DFT results

## P6/mmm HfB2(0001) on P4/mmm FePd(101)
r2SCAN+rVV10 results
work of separation: 4.64 J/m^2
shortest distance across the interface: 2.57 Å
contact potential difference Φ(film) − Φ(substrate): 0.15 eV

## film of Fd3̄m ZrMo₂ (111) on Pnma SnSe (100)
r2SCAN+rVV10 results
remark: this method failed a lab check: work of separation
work of separation: 2.75 J/m^2

## NbSn₂ on GaP (110)
r2SCAN with HSE06 band edges results
remark: this method failed its lab check
electron Schottky barrier: 1.29 eV
hole Schottky barrier: 0.94 eV

## 2D heterostructure PtS₂/MoSTe
r2SCAN+rVV10 results
binding energy per unit area: 16.54 meV/Å^2
vdW gap width: 3.625 Å
interfacial dipole step ΔV: 0.218 eV